Calculated properties

With r²SCAN+D3(BJ)-ATM, we obtain for Sn substituting for Ga (site 3 of 4) in Mg2ZnGa9 (P4/mmm) (1 in 18) a near-Fermi-level density of states (DOS, window half-width ≈ 0.4 eV) of 0.322 states/eV per atom.
Calculations on a neutral K interstitial in Cs2KInBr4 (P2/m) (32-atom cell) with GGA-PBEsol yield a max. displacement of host atoms of 1.362 Å.